amorphous Ga-Zn oxide (Ga:Zn = 2:1), 48 Ga atoms, defect-free, quenched sample 7 by r2SCAN (remark: such values missed their lab check; a learned potential made the glass) => ⁷¹Ga C_Q magnitude averaged over all sites 16.6 MHz, mean gallium-71 quadrupolar coupling magnitude C_Q for the 42 atoms with 4 oxygen nearest neighbours 16.3 MHz, mean gallium-71 quadrupolar coupling magnitude C_Q for the 6 atoms with 5 oxygen nearest neighbours 18.7 MHz